ordered In0.25Al0.75As (P-43m), silicon at an interstitial site, ordered alloy by r2SCAN (remark: the guest may have taken a host atom's site) -> Bader charge of the Si atom (defect charge +4) 1.14 e
a free-standing (001) film of 2 cation layers cut from tetragonal (P42/nmc) Hf0.5Zr0.5O2, indexed on a 3.6 × 3.6 × 5.2 Å cell, Hf and Zr in alternate planes, with 2 H2O taken up on each face per 26 Å² cell by r2SCAN+rVV10 (remark: not checked against measurements; it may have no barrier to the lower form; sensitive to the arrangement of H; only metastable; the k-mesh can miss a band edge) -> ionisation energy (face with the higher vacuum level) 5.68 eV, ionisation energy (face with the lower vacuum level) 5.18 eV, electron affinity (face with the higher vacuum level) 1.29 eV, electron affinity (face with the lower vacuum level) 0.79 eV, theoretical band gap (counting any surface states) 4.38 eV
HfF4 surface with (-111) orientation, reaction Hf* + F* + Ga(NMe2)3(g) → Hf(NMe2)* + GaF(NMe2)2(g) at a top Hf atom (originally bonded to 6 F), 1.78 nm^2 surface supercell by ωB97M-V//r2SCAN+rVV10 (remark: not checked against measurements) -> reaction energy of the ligand's uptake 0.04 eV
free-standing (0001) film of hexagonal La2O3, space group P-3m1, 4 cation layers thick, indices based on a 3.9 × 3.9 × 6.1 Å unit cell, 2×2 supercell, coverage of 3 HF per 53 Å² on each side by r2SCAN+rVV10 (remark: not checked against measurements; the film left that phase as it relaxed, and what it became depends on the search; the phase may yet survive in DFT) -> effective coordination number in cation layer 1 (counted from the surface, mean of both faces) 6.2, effective coordination number in cation layer 2 (counted from the surface, mean of both faces) 6.4